Simulation summary

With DFT (LDA), we obtain for hexagonal AsS in P63/mmc a DOS within ~0.2 eV of EF of 0.457 states/eV per atom and a Fermi velocity averaged over the Fermi surface of 8.889 10⁵ m/s. Calculations on NiSe in P63/mmc (on the lattice of NiS) with PW91 yield a DOS within ~0.2 eV of EF of 0.507 states/eV per atom, a Fermi velocity averaged over the Fermi surface of 4.671 10⁵ m/s and a largest atomic spin magnetic moment of 0.000 μB. With PBE+D3(BJ), we obtain for TaPtSe4 in C2/m (at 1 GPa) a DOS within ~0.2 eV of EF of 0.558 states/eV per atom. With vdW-DF-cx, we obtain for TiSSe in P3m1 a DOS within ~0.2 eV of EF of 0.246 states/eV per atom and a Fermi velocity averaged over the Fermi surface of 3.668 10⁵ m/s.